{"formula": "double perovskite GeLa₂MgO₆", "case": "Hf on the Mg site, 1/4 substitution", "xc": "SOGGA", "ΔE_sub [eV]": 2.59}
{"formula": "SrRuIr2Ga4", "sg": "R-3m", "case": "Na substituting for Sr, 1 in 4", "xc": "HSE06 hybrid DFT", "ΔE_sub [eV]": 1.63}
{"formula": "epsilon-In₂S₃", "case": "Co on the In site, 1/12 substitution", "xc": "DFT (PBEsol)", "ΔE_sub [eV]": 1.17}
{"formula": "Al₂CaTe₄", "sg": "Cccm", "case": "As on the Te site (site 2 of 2), 1/16 substitution", "xc": "r²SCAN+rVV10", "ΔE_sub [eV]": 1.65}
{"formula": "Rh2Pd", "sg": "P-3m1", "case": "Zn substituting for Pd, 1 in 9", "xc": "MACE-MPA-0 (machine-learned potential)", "ΔE_sub [eV]": -1.07}
{"formula": "FeHf₄Pt", "sg": "P4/mcc", "case": "Ni on the Fe site, 1/4 substitution", "xc": "HSE06 hybrid DFT", "ΔE_sub [eV]": -1.47}
{"formula": "Cd₃Mg₃S₄Te₂", "sg": "P3m1", "case": "Sb on the Te site (next to 3 Cd and 1 Mg), 1/8 substitution", "xc": "r2SCAN meta-GGA", "ΔE_sub [eV]": 1.51}
{"formula": "YRh2Zn3", "sg": "P6/mmm", "case": "Al substituting for Zn, 1 in 18", "xc": "PET-OMat-S (machine-learned potential)", "ΔE_sub [eV]": -0.79}
{"formula": "Au₅InSn₆", "sg": "P3̄m1", "case": "Sb on the Sn site (site 3 of 3), 1/18 substitution", "xc": "r2SCAN meta-GGA", "remark": "doubtful: it includes the strain energy of another functional's geometry", "ΔE_sub [eV]": 0.24}
{"formula": "AsBePSn", "sg": "I2₁2₁2₁", "case": "Nb on the Sn site, 1/8 substitution", "xc": "r²SCAN+D3(BJ)-ATM", "ΔE_sub [eV]": 0.97}
{"formula": "Sc3FeC3", "sg": "Cmcm", "case": "Pt substituting for Fe, 1 in 4", "xc": "N12", "remark": "doubtful: it includes the strain energy of another functional's geometry", "ΔE_sub [eV]": 0.29}
{"formula": "AgAl₇Ca₂", "sg": "P4mm", "case": "Pb on the Ag site, 1/4 substitution", "xc": "PET-OMat-S (machine-learned potential)", "ΔE_sub [eV]": 1.09}
{"formula": "Nb6PtAl", "sg": "Pm-3", "case": "Zn substituting for Al, 1 in 4", "xc": "PET-MAD-S 1.6 (machine-learned potential)", "ΔE_sub [eV]": 0.90}
{"formula": "rock-salt HK", "case": "Na on the K site, 1/16 substitution", "xc": "DFT-LDA", "remark": "doubtful: it includes the strain energy of another functional's geometry", "ΔE_sub [eV]": 0.25}
{"formula": "Ti2Ga", "sg": "I4/mmm", "case": "Al substituting for Ga, 1 in 9", "xc": "HSE06 hybrid DFT", "ΔE_sub [eV]": 0.27}
{"formula": "D024 TiPt3", "sg": "P63/mmc", "case": "Ag substituting for Ti (site 1 of 2), 1 in 8", "xc": "DFT (PBEsol)", "ΔE_sub [eV]": 4.01}
{"formula": "modified-fluorite O₂Ru", "case": "As on the Ru site, 1/8 substitution", "xc": "DFT (PBEsol)", "ΔE_sub [eV]": 1.03}
{"formula": "Hg₆SSe₅", "sg": "C2", "case": "I on the Se site (site 2 of 3), 1/15 substitution", "xc": "rVV10", "ΔE_sub [eV]": 0.15}
{"formula": "AuI", "sg": "Cmcm", "case": "S substituting for I, 1 in 16", "xc": "HSE06+D3(BJ)", "ΔE_sub [eV]": 1.60}
{"formula": "Pt2Cu5Zn", "sg": "Pbam", "case": "Ga substituting for Cu (site 3 of 3), 1 in 20", "xc": "DFT (PBEsol)", "ΔE_sub [eV]": -0.87}
{"formula": "FFeNaO₄S", "sg": "P1̄", "case": "Se on the O site (site 4 of 4), 1/16 substitution", "xc": "HSE06 hybrid DFT", "remark": "doubtful: it includes the strain energy of another functional's geometry", "ΔE_sub [eV]": 3.63}
{"formula": "Mg3Ta6O11", "sg": "P-3m1", "case": "P substituting for O (next to 4 Ta), 1 in 22", "xc": "BEEF-vdW", "remark": "doubtful: it includes the strain energy of another functional's geometry", "ΔE_sub [eV]": 5.97}
{"formula": "HfS₂Se₆Sn₃", "sg": "Pm", "case": "Cl on the S site (next to 3 Sn), 1/8 substitution", "xc": "r²SCAN+D3(BJ)", "ΔE_sub [eV]": -0.84}
{"formula": "Co₈PdS₈", "sg": "I4/mmm", "case": "Zn on the Co site, 1/16 substitution", "xc": "HSE06 hybrid DFT", "ΔE_sub [eV]": 0.05}
{"formula": "Al₄Ga₃Sr₂Zn", "sg": "P4̄m2", "case": "Au on the Ga site (4-fold site), 1/12 substitution", "xc": "optB88-vdW", "remark": "doubtful: it includes the strain energy of another functional's geometry", "ΔE_sub [eV]": -0.74}
{"formula": "Cu₂O₅Sr₃", "sg": "Immm", "case": "N on the O site (site 2 of 3), 1/25 substitution", "xc": "HSE06 hybrid DFT", "remark": "doubtful: it includes the strain energy of another functional's geometry", "ΔE_sub [eV]": 4.73}
{"formula": "AlCNNb", "sg": "P3m1", "case": "Mo on the Nb site (next to 1 C and 4 N), 1/12 substitution", "xc": "DFT-LDA", "remark": "doubtful: it includes the strain energy of another functional's geometry", "ΔE_sub [eV]": 1.16}
{"formula": "Ge₃Ni₂Sc", "sg": "Fmmm", "case": "Pt on the Ni site (5-fold site), 1/8 substitution", "xc": "PET-OMat-S (machine-learned potential)", "ΔE_sub [eV]": -0.07}
{"formula": "Al₇Ca₃Cu₂", "sg": "C2/m", "case": "Pd on the Cu site, 1/6 substitution", "xc": "DFT (PBEsol)", "ΔE_sub [eV]": -1.26}
{"formula": "TaSe2", "sg": "P-6m2", "case": "Bi substituting for Se (site 3 of 4), 1 in 24", "xc": "r²SCAN+D3(BJ)", "ΔE_sub [eV]": 2.40}
{"formula": "CsV2S2O", "sg": "P4/mmm", "case": "Fe substituting for V, 1 in 8", "xc": "DFT (PBEsol)", "ΔE_sub [eV]": 1.83}
{"formula": "B₂O₆PtSr", "sg": "R3̄", "case": "In on the B site, 1/8 substitution", "xc": "WC", "remark": "doubtful: it includes the strain energy of another functional's geometry", "ΔE_sub [eV]": 4.18}